We ran HISS on TiSrSi2O7 [Cmcm] (under uniaxial strain of +1.5% in the [001] direction, other dimensions fixed) and found that its calculated lowest direct bandgap is 6.906 eV, its E(ε) − E(0) is 2.600 meV/atom and its σ_uniaxial (tensile > 0) is 4.466 GPa.

We ran DFT (PBEsol) on CuBiSeO [P4/nmm] (under 6 GPa pressure) (remark: without LO-TO splitting) and found that its highest Γ-point phonon frequency is 443 1/cm.

When the niobium selenide NbSe4 [P4/mcc] is calculated with hybrid DFT (HSE06), the formation energy is -0.60 eV atom⁻¹.

We ran PET-OMat-S (machine-learned potential) on Pb3BeSTe3 [R3m] and found that its frequency of the lowest Γ-point optical mode (negative values denote imaginary frequencies) is 13.87 1/cm.

We ran GAM on costibite CoSbS [Pmn21] and found that its D(E) averaged from about 0.2 eV below to about 0.2 eV above EF is 0.203 states/eV per atom.

When TaVGa intermetallic [Imma] (+1% equibiaxial strain in (100), other strain components zero) is calculated with hybrid DFT (HSE06), the frequency of the lowest Γ-point optical mode (negative values denote imaginary frequencies) is 105.6 1/cm.

We ran MACE-MPA-0 (machine-learned potential) on beta-W-type InNb3 (under 6 GPa pressure) and found that its frequency of the lowest Γ-point optical mode (negative values denote imaginary frequencies) is 74.02 1/cm.

When Ga4AlN5 [R3m] is calculated with rMS-RPBEl, the electron effective mass m* is 0.18 m0.